| formula | system | theory | remark | result |
|---|---|---|---|---|
| OH-terminated α-cristobalite SiO2(101) with 4.9 single Si-OH groups per nm² | band of the bend of OH bonded to Si (the higher in wavenumber of 2 such; one mode per cell) at the reacting site after the step B-O-H* + HfCl4 → B-O-HfCl3* + HCl (earlier: BCl3 binds at O-H and loses Cl as HCl, then H2O replaces the grafted group's Cl with OH, releasing HCl (twice)), 1.6 nm² per periodic cell | PBEsol | such values missed their lab check in r2SCAN+rVV10; the product may have lower forms | ν̃_harm 1073 1/cm |
| a-InGaZnO4 (6.9 OH/nm²) | band of the Ga-O stretch of O bonded to Ga, In and Zn (mixed with the Zn-O stretch of O bonded to two Ga and two Zn; one mode per cell) at the reacting site after the step O-H* + ZnEt2 → O-ZnEt* + C2H6, 1.2 nm² per periodic cell | r²SCAN+rVV10 | such values missed their lab check in r2SCAN+rVV10; one small patch, and a learned potential made the glass; noisy force constants; the product may have lower forms; less sure, as it couples to atoms that were held | ν̃_harm 524 1/cm; harmonic wavenumber ν̃ of the deuterated analogue (D instead of H) 530 1/cm |
| hydrogen-terminated silicon (100)-(2×1) with one hydrogen atom at each end of every dimer | band of the Si-C stretch of CH2 bonded to C and Si (one mode per cell) at the reacting site after the step Si-H* + Si(nPr)Cl3 → Si-Si(nPr)Cl2* + HCl, 1.2 nm² per periodic cell | rev-vdW-DF2 | the product may have lower forms | ν̃_harm 718 1/cm |
| hydroxyl-terminated monoclinic HfO2(-111) with 2.3 terminal and 2.3 bridged OH per nm² | band of the bend of OH bonded to two Hf (one mode per cell) at the reacting site after the step O-MoF5* + H2O → O-MoF4(OH)* + HF (earlier: MoF6 binds at O-H and loses F as HF), 1.3 nm² per periodic cell | rev-vdW-DF2 | such values missed their lab check in r2SCAN+rVV10; other bonds also changed, which the equation doesn't show; the product may have lower forms | ν̃_harm 729 1/cm |